Computed values

Q: What does r2SCAN meta-GGA give for MgZn2In2O6 (R3m) (-1% equibiaxial strain in (11-20))?
A: The theoretical smallest valence-to-conduction band gap at the same k-point is 1.581 eV.

Task: estimate the GGA-PBEsol result for MgInGaTe4 (I-4).
Answer: heat of formation -0.4 eV atom⁻¹

Q: What does GGA-PBEsol give for ZrSi (P21/m) (remark: doubtful: it relaxed to a cell whose proportions differ from the given one's by over 8%)?
A: The density of states within about 0.4 eV of the Fermi energy is 0.335 states/eV per atom.

Task: estimate the HSE06 hybrid DFT result for K2MgH3F (Immm) (pressure: 3 GPa).
Answer: theoretical smallest valence-to-conduction band gap at the same k-point 5.248 eV

Q: What does r²SCAN0 give for Ba2Mg2As2O (I4/mmm)?
A: The theoretical energy gap is 1.8 eV.

Experimentally, CoSi2 (CaF2 type, Fm-3m) has a formation enthalpy of -23.6 kcal/mol (298 K).
Task: estimate the OFR2 result for CoSi2 (P4/mmm).
Answer: heat of formation -0.3 eV atom⁻¹

Q: What does HSE06 hybrid DFT give for Zr3Pb (P63/mmc) (at the lattice parameters of Zr3Ga)?
A: The density of states within about 0.2 eV of the Fermi energy is 0.673 states/eV per atom.

Q: What does r²SCAN+D3(BJ)-ATM give for γ-TaNO?
A: The heat of formation is -2.1 eV atom⁻¹.

Task: estimate the GGA-PBEsol result for Pb2ZnSn3Se6 (C2/m).
Answer: mean atomic volume 26 Å^3/atom

Task: estimate the GGA-PBEsol result for β-HgS (+3% equibiaxial strain in (001)).
Answer: lowest zone-centre optic mode frequency (negative when imaginary) 149.8 cm⁻¹

Task: estimate the GGA-PBEsol result for YRh2NiB (P4/mmm).
Answer: ρλ perpendicular to the c-axis 68.28 10⁻¹⁶ Ω m², ρλ along the c-axis 130.5 10⁻¹⁶ Ω m², Voigt-Reuss-Hill Poisson ratio ν_VRH 0.304, speed of sound (longitudinal, polycrystalline) 5.872 km s⁻¹, transverse sound velocity vt of the polycrystalline aggregate 3.115 km s⁻¹ and Debye temperature from elastic constants 433.7 K

Q: What does r2SCAN meta-GGA give for HfTiWSn (P4mm)?
A: The heat of formation is -0.2 eV atom⁻¹.

Task: estimate the optB88-vdW result for Ti2TaRe3 (P3m1).
Answer: density of states within about 0.2 eV of the Fermi energy 0.643 states/eV per atom

Q: What does DFT-LDA give for SrPdAu4 (Amm2)?
A: The density of states within about 0.4 eV of the Fermi energy is 0.270 states/eV per atom.

Q: What does r²SCAN+rVV10 give for Be2SnSiAs4 (I-4) (+1.6% biaxial strain in the (110) plane, other dimensions held)?
A: The strain-induced change in total energy is 6.078 meV atom⁻¹ and the average of the two in-plane principal stresses (tension taken as positive) is 2.890 GPa.

Task: estimate the GGA-PBEsol result for CuCdAlS3 (Cm) (-1% equibiaxial strain in (001)).
Answer: strain-induced change in total energy 1.237 meV atom⁻¹ and average of the two in-plane principal stresses (tension taken as positive) -0.993 GPa